Simulation summary

crystal & space group & case & method & remark & result \\
\hline
Zn₇S₃Te₃Se & Cm & - & Stillinger-Weber (force field) & - & Hill-averaged shear modulus GH 34.15 GPa; polycrystalline Young's modulus (Hill) 90.63 GPa; highest Γ-point phonon frequency of the simulation cell 454.8 cm⁻¹; Zn₇S₃Te₄–Zn₇S₃Se₄ mixing energy (Imm2 endmembers as reference) 3.280 meV per atom; Hill-averaged Poisson ratio 0.327; polycrystalline longitudinal elastic wave velocity vl 5.142 km s⁻¹ \\
BiCaKI₆ & P312 & - & PET-OMAD-S (machine-learned potential) & - & ΔHf -1.2 eV per atom \\
TiRb₂BrCl₅ & I4mm & - & PET-OMat-S+D3(BJ) (machine-learned potential) & - & Hill-averaged shear modulus GH 7.23 GPa; polycrystalline Young's modulus (Hill) 18.68 GPa; highest Γ-point phonon frequency of the simulation cell 322.7 cm⁻¹; Rb₂TiBr₆–Rb₂TiCl₆ mixing energy (Fm3̄m endmembers as reference) 2.439 meV per atom; Hill-averaged Poisson ratio 0.292; polycrystalline longitudinal elastic wave velocity vl 2.809 km s⁻¹ \\
MnSc₆As₂ & - & (101̄0) slab, ~12 Å thick, indexed on the ordered crystal's axes, outermost Sc replaced by La & HSE & - & magnetization M 0.1 μB/atom \\
Mg₂Ba₃(1 0 1) slab & P4/mmm & slab thickness = 16.8 Å & LDA & doubtful: it includes the strain energy of another functional's geometry & specific surface energy 0.7 J/m² \\
RhTi₂(1 1 0) slab & I4/mmm & slab thickness = 4.3 Å & HISS & - & D(E) averaged from about 0.2 eV below to about 0.2 eV above EF 0.871 states/eV per atom \\
W₃Ta₂Ti & P4/mmm & substitutional hafnium on the tantalum site, 1 of 8 replaced & MS-PBEl & doubtful: it includes the strain energy of another functional's geometry & substitution energy 0.7 eV \\
Y2CSe & R-3m & - & HSE & - & calculated bandgap energy 0.4 eV \\
Ti₂Sr₂O₅ & P4/mmm & neutral titanium vacancy defect, 36 atoms/cell & r2SCAN+rVV10 & - & D(E) averaged from about 0.4 eV below to about 0.4 eV above EF 0.308 states/eV per atom \\
MgAuCuO4 & Imma & Ca substituting for Mg, 1 in 4 & HSE12 & doubtful & calculated largest energy gap near the Fermi level 2.036 eV \\
Al₄Cr(1 1 0) slab & I4/m & slab thickness = 9.1 Å & HISS & - & magnetization M 0.8 μB/atom \\
AlPtTi & P6₃/mmc & substitutional cadmium on the aluminum site, 1 of 12 replaced & r²SCAN & doubtful: the k-mesh, or the interpolation on it, may be too coarse & unit-cell parameter a 4.443 Å; unit cell dimension c 5.384 Å \\